We ran r2SCAN on a Zn atom (bonded to 4 O; 3.29 Å from the defect) at an O vacancy with one H 2.3 Å away (charge -1; as H on metal; the missing O was bonded to 1 Ga and 3 Zn; the metals nearest to the vacant site are Zn at 1.3 Å, Ga at 1.5 Å, Zn at 2.0 Å, Zn at 2.4 Å and Zn at 3.5 Å) in amorphous GaZnO_x (Ga/Zn = 1/5) (remark: not checked against measurements; a learned potential made the glass; metals trap two of the electrons, and in HSE06 such forms are almost never as stable as charge +1; without the cell's charged background, about 0.2 eV higher per unit of positive charge; with the core hole its sign may differ) and found that its initial-state Zn 1s binding-energy shift (relative to its element's mean in the defect-free film) is 0.01 eV and its initial-state Zn 1s binding-energy shift (relative to the same atom without the defect) is 0.05 eV.